{"formula": "GaN", "case": "sodium replacing gallium (Na_Ga), charge -1, spin 1/2, about Cs symmetry, nucleus: Ga with 4 N at 1.93 to 1.94 Å, 1.94 Å from the atom with the most spin, mean of 2 alike", "xc": "PBEsol on HSE06 geometries", "remark": "the isotropic part lacks core polarization", "isotropic ⁶⁹Ga hyperfine coupling a [MHz]": -66.3, "axial ⁶⁹Ga hyperfine coupling b (A∥ = a + 2b) [MHz]": 1.69}